DFT results

Task: estimate the DFT-r2SCAN result for Cu5La in F-43m, No. 216.
Answer: mean Bader charge (La) 1.35 e and mean Bader charge (Cu) -0.27 e

Q: What does DFT-r2SCAN give for AgP2PdSr2 in P-6m2, No. 187?
A: The mean Bader charge (Sr) is 1.45 e, the mean Bader charge (Pd) is -0.54 e, the mean Bader charge (Ag) is -0.22 e and the mean Bader charge (P) is -1.07 e.

Q: What does DFT-r2SCAN give for C3MnU2 in Immm, No. 71?
A: The mean Bader charge (U) is 1.95 e, the mean Bader charge (Mn) is 0.81 e and the mean Bader charge (C) is -1.57 e.

Task: estimate the r2SCAN+rVV10 result for Br5FrZn2 in P21/m, No. 11.
Answer: mean Bader charge (Fr) 0.87 e, mean Bader charge (Zn) 1.01 e and mean Bader charge (Br) -0.58 e

Q: What does r2SCAN+U give for Ca2FeO4 in I4/mmm, No. 139?
A: The mean Bader charge (Ca) is 1.60 e, the mean Bader charge (Fe) is 1.97 e and the mean Bader charge (O) is -1.29 e.

Task: estimate the r2SCAN+U result for normal spinel zinc ferrite.
Answer: mean Bader charge (Zn) 1.35 e, mean Bader charge (Fe) 1.92 e and mean Bader charge (O) -1.30 e

Task: estimate the r2SCAN+rVV10 result for CsInBr4 in Pnma.
Answer: mean Bader charge (Cs) 0.88 e, mean Bader charge (In) 1.46 e and mean Bader charge (Br) -0.58 e

Q: What does DFT-r2SCAN give for AlCaFO4Si in C2/c, No. 15?
A: The mean Bader charge (Ca) is 1.64 e, the mean Bader charge (Al) is 2.62 e, the mean Bader charge (Si) is 3.32 e, the mean Bader charge (O) is -1.67 e and the mean Bader charge (F) is -0.91 e.

Q: What does DFT-r2SCAN give for Zr3NbC4 in R-3m?
A: The mean Bader charge (Zr) is 1.99 e, the mean Bader charge (Nb) is 1.87 e and the mean Bader charge (C) is -1.96 e.

Q: What does DFT-r2SCAN give for Sc4SiTe in C2/c?
A: The mean Bader charge (Sc) is 0.98 e, the mean Bader charge (Si) is -2.18 e and the mean Bader charge (Te) is -1.72 e.

Q: What does DFT-r2SCAN give for As4HfNi3PdTiZr in Pm, No. 6?
A: The mean Bader charge (Hf) is 1.65 e, the mean Bader charge (Zr) is 1.68 e, the mean Bader charge (Ti) is 1.43 e, the mean Bader charge (Ni) is -0.21 e, the mean Bader charge (Pd) is -0.46 e and the mean Bader charge (As) is -0.92 e.

Task: estimate the DFT-r2SCAN result for InO6RhSb in P-31c, No. 163.
Answer: mean Bader charge (In) 2.06 e, mean Bader charge (Rh) 1.65 e, mean Bader charge (Sb) 3.04 e and mean Bader charge (O) -1.12 e

Q: What does DFT-r2SCAN give for Ag4Cu2La3 in C2/m, No. 12?
A: The mean Bader charge (La) is 1.48 e, the mean Bader charge (Cu) is -0.59 e and the mean Bader charge (Ag) is -0.81 e.

Q: What does DFT-r2SCAN give for P4Pd2Sr in Fddd, No. 70?
A: The mean Bader charge (Sr) is 1.48 e, the mean Bader charge (Pd) is -0.20 e and the mean Bader charge (P) is -0.27 e.

Q: What does DFT-r2SCAN give for La4Ir2Pd in C2/m?
A: The mean Bader charge (La) is 1.24 e, the mean Bader charge (Ir) is -1.87 e and the mean Bader charge (Pd) is -1.21 e.

Q: What does r2SCAN+U give for CaCl6PuRb in P-31c, No. 163?
A: The mean Bader charge (Rb) is 0.90 e, the mean Bader charge (Ca) is 1.60 e, the mean Bader charge (Pu) is 2.07 e and the mean Bader charge (Cl) is -0.76 e.